| Compound | Case | Theory | Remark | Result |
|---|---|---|---|---|
| a 2-atom Cu cluster on TiN(111), with a full layer of F in the places of the next N | lowest form found, unreacted with the surface | DFT-PBEsol | the same calculation in r2SCAN+rVV10 missed its lab check; an idealized termination | binding energy per atom relative to isolated adatoms (positive = bound) 1.30 eV; adatom detachment energy (one atom, final state an isolated adatom) 2.61 eV; formation energy per atom relative to the bulk metal 2.70 eV; average energy per atom needed to remove all atoms of the cluster from the surface to vacuum as free atoms 1.37 eV |
| Mo_2 cluster on OH/H-terminated Si(100)-(2×1) (one OH and one H per dimer, all OH on the same side of the dimer row) | putative ground state, reactive adsorption included | rev-vdW-DF2 | the same calculation in r2SCAN+rVV10 missed its lab check; an atom lies within the surface; includes the cost of raising sunken adatoms to the surface; it reacts with the surface, and a lower structure may well be missing | binding energy per atom relative to isolated adatoms (positive = bound) 0.60 eV |